Calculated properties

DFT-r2SCAN gives polar orthorhombic Hf0.5Zr0.5O2 (space group 29) with cation-site Er at 6.25% and compensating O vacancies on 1.56% of the O sublattice (ε = -2% (biaxial), (001) film, Hf15Zr15Er2O63 SQS supercell, uniform P reversal along the tetragonal-mediated path) (remark: not checked against measurements) a switching barrier of 45.2 meV per formula unit, an energy of the reversed state relative to the start, with the dopants left in place of 16.3 meV per formula unit and a spontaneous polarization (half the charge switched along c) of 53.2 μC/cm².
PBEsol on HSE06 geometries predicts that aluminum-site carbon paired with aluminum-site zinc in alpha-aluminum oxide (charge +3, spin 3/2, about C3 symmetry, nucleus: O with 4 Al at 1.87 to 2.00 Å, 2.28 Å from the atom with the most spin, mean of 3 alike) (remark: a state with opposed spins is lower; the ground state is unsure) has an isotropic ¹⁷O hyperfine coupling a of -6.78 MHz, an axial ¹⁷O hyperfine coupling b (A∥ = a + 2b) of -9.74 MHz, a quadrupole coupling eQVzz/h of ¹⁷O of 3.20 MHz and a net spin on the atom (in its Voronoi cell) of 0.178 electrons.
RPBE//rev-vdW-DF2 predicts that the reaction Ni(CH2CHCH2)2* → Ni(CH2CHCH2)(CH2CHCH)* + H* on Ni-terminated δ-Ni2Si(100) (axes b < a < c) precovered with 22.9 Ni per nm² (1.05 nm² cell) (remark: close to its periodic image, so may depend on the cell's size; an adsorbed state may be short-lived; the program warned about an electronic state) has an activation barrier from the adsorbed reactant of 0.70 eV.
DFT-HSE06 gives arsenic-site fluorine in ordered Ga0.875Al0.125As (F-43m, cubic) (ordered alloy, 16e Wyckoff site, mixed Al1Ga3 coordination shell, average bond length 2.45 Å) (remark: a further charge may be stable) a highest stable charge of 2 e and a lowest stable charge of 0.00 e.
LAK ΔSCF on r2SCAN geometries gives an O atom (neighbours Ga at 1.84 Å (which has 4 O), Ga at 1.90 Å (4 O), In at 2.14 Å (5 O); 2.1 Å from the defect) at an O vacancy (charge +2; the missing O was bonded to 1 In, 2 Ga and 1 Zn; nearest metals In at 1.9 Å, Ga at 2.2 Å, Zn at 2.2 Å, Ga at 2.3 Å and Zn at 2.9 Å) in amorphous multicomponent oxide with In, Ga and Zn cations in a mole ratio of 2:1:1 (remark: not checked against measurements; a learned potential made the glass; without the cell's charged background, about 0.2 eV higher per unit of positive charge) a core-level O 1s binding-energy shift (relative to its element's mean in the defect-free film) of 0.69 eV.
DFT-HSE06 predicts that an In vacancy near the Al2O3/As-terminated In0.5Ga0.5As(001) interface (d = 5.4 Å from interface 2 into In0.5Ga0.5As, bottom As-terminated (001) face of In0.5Ga0.5As facing Al2O3, 4-fold As coordination) (remark: one site in one model; the defect moves or rebonds away from this site) has a net spin moment (charge state +3) of 0.00 μB and a shortest distance across the vacancy, As-As (charge state +3) of 2.48 Å.
HSE06 on r2SCAN+rVV10 geometries gives wz-SrO with 1 Be in place of Sr in 16 formula units (at zero stress) (remark: not checked against measurements; the wurtzite cell's phonons weren't tested) an energy relative to the rock-salt phase of 113.6 meV per formula unit.
TASK on r2SCAN geometries predicts that Nb-doped β-Ga2O3 (C2/m, 1.67% of Ga sites substituted, 6.3×10²⁰ cm⁻³) (neutral impurity under periodic boundary conditions, site surrounded by 6 O, site-symmetry group m (Cs), cell held at the undoped r2SCAN lattice, without spin-orbit coupling) (remark: not checked against measurements; dopant states pin the Fermi level, so the carrier count is an estimate) has a calculated mean energy of the majority-spin Nb d level in the gap (above the valence band edge) of 3.79 eV, a calculated bottom of the majority-spin Nb d level in the gap (above the valence band edge) of 3.78 eV, a calculated top of the majority-spin Nb d level in the gap (above the valence band edge) of 3.79 eV, a filling of the majority-spin Nb d level in the gap of 100 % and a share on Nb of the majority-spin Nb d level in the gap of 81 %.
r2SCAN+rVV10//rev-vdW-DF2 predicts that the reaction AlH(Me-amd)* → AlH* + Me-amd* on Al-terminated Ni2Al3(10-11) (Me-amd: N,N'-dimethylacetamidinate) (remark: this method puts whole depositions too far uphill) has a reaction energy (each species adsorbed separately) of -0.15 eV.
DFT-PBEsol gives interstitial nitrogen in cubic zinc sulphide (ground-state configuration along the migration path) (remark: a rival form or path lies close; not checked against measurements) a lowest principal value of the elastic dipole (positive if it expands the crystal) (charge -1, Fermi level at the valence band top) of 2.0 eV, a middle principal value of the elastic dipole (positive if it expands the crystal) (charge -1, Fermi level at the valence band top) of 4.3 eV and a highest principal value of the elastic dipole (positive if it expands the crystal) (charge -1, Fermi level at the valence band top) of 9.2 eV.
RPBE ΔSCF on r2SCAN+rVV10 geometries predicts that a Co atom (bonded to 2 C, and to 4 Co of the surface) of intact adsorbed CoCp2 on uncovered (0001) face of cobalt (adsorbed at an areal density of 1.19/nm²) (remark: its lab check passed, but had no case like this; partly dissociated, with a bond stretched by over 18%; its calibration, in a metal, may not carry over; at best metastable, as a reacted form is lower; about the mean of a spin-split line; less sure for a transition metal in a compound) has a core-level Co 2p3/2 binding energy (from the Fermi level, calibrated to one measured line) of 777.66 eV.
ωB97X-D3(BJ) predicts that the transition state of the gas-phase abstraction Mo((CH3)3CN)2Cl2 + CH3 → Mo(CH3C(CH2)(CH3)N)((CH3)3CN)Cl2 + CH4 (on the doublet potential energy surface) has a C-H distance (breaking bond) of 1.34 Å, a C-H Mayer bond order (breaking bond) of 0.50, a C-H distance (forming bond) of 1.35 Å and a C-H Mayer bond order (forming bond) of 0.56.
binary-encounter-Bethe (BEB) theory on G0W0 levels//ωB97X-D3(BJ) gives gaseous NbS (name: niobium monosulfide) (remark: not checked against measurements) an electron-impact ionization rate coefficient (Maxwellian electrons, kT = 2 eV) of 1.5e-15 m³/s, an electron-impact ionization rate coefficient (Maxwellian electrons, kT = 3 eV) of 7.8e-15 m³/s, an electron-impact ionization rate coefficient (Maxwellian electrons, kT = 5 eV) of 3.4e-14 m³/s and an electron-impact ionization rate coefficient (Maxwellian electrons, kT = 10 eV) of 1.2e-13 m³/s.
rev-vdW-DF2 predicts that the band of the antisymmetric Si-H stretch of SiH3 bonded to Si (one mode per cell) at the reacting site after the step SiH4(g) → SiH3* + H* (at the two atoms of one dimer (bare Si and bare Si)) on clean Si0.75Ge0.25(001)(2×1) (cell area 2.4 nm²) (remark: not checked against measurements; the product may have lower forms) has an infrared intensity (per cell, field normal to the surface) of 0.9 km/mol.
DFT-PBEsol predicts that a single Ni adatom at a B step (with a triangular microfacet) of Rh(111) has a distance to the nearest Rh atom (at the step's foot) of 2.38 Å, a Bader charge (at the step's foot) of 0.15 e and a magnitude of its Hirshfeld spin moment (at the step's foot) of 0.00 μB.
optB88-vdW//rev-vdW-DF2 predicts that SiHCl2 adsorbed on Si-terminated PtSi(011) (b < a < c) precovered with 17.7 Pt nm⁻² (surface cell area 1.58 nm²) (remark: the same calculation in rev-vdW-DF2 missed its lab check on clean surfaces; an adsorbed state may be short-lived) has a formation energy (against HCl(g), SiH4(g) and H2(g)) of -3.17 eV and a change in adsorption energy from the clean surface (positive if weaker) of -0.45 eV.